First-principles data

[ωB97M-V//r2SCAN+rVV10] amorphous HfO2 with 6.7 OH per nm², reaction O-H* + HfCl4 → O-HfCl3* + HCl at a full inhibitor layer of hexanethiol (bound by HexSH + OH* → C6H13S* + H2O; 4.2 per nm²), less one molecule per cell,, 1.19 nm² cell (remark: not checked against measurements; one patch of a glass that a learned potential made): ΔE_rxn (separated reactants → adsorbed products) = -1.58 eV
[ωB97M-V//ωB97X-D3(BJ)] gaseous HSCHCH2SH (remark: not checked against measurements): adiabatic ionization energy (AIE) including structural rearrangement of the cation = 6.87 eV